Simulation summary

diamond cubic elemental silicon, nearest-neighbor B_Si–Mn_i pair, charge +1, spin 5/2, about C3v symmetry, nucleus: Si with 4 Si at 2.35 to 2.47 Å and 1 Mn at 2.48 Å, 2.48 Å from the atom with the most spin, mean of 3 alike; HSE06 (remark: the isotropic part lacks core polarization); Fermi-contact hyperfine coupling a for silicon-29 2.55 MHz; silicon-29 dipolar hyperfine coupling constant (A∥ − A_iso)/2 1.10 MHz
4H-SiC (P63mc), interstitial F next to interstitial F, 4H polytype, charge -1, spin 1/2, about Cs symmetry, nucleus: Si with 4 C at 1.89 Å, 3.04 Å from the atom with the most spin; DD-PBE0 on HSE06 geometries (remark: this charge is never the stable one; the isotropic part lacks core polarization); Fermi-contact hyperfine coupling a for silicon-29 -14.4 MHz; silicon-29 dipolar hyperfine coupling constant (A∥ − A_iso)/2 -0.78 MHz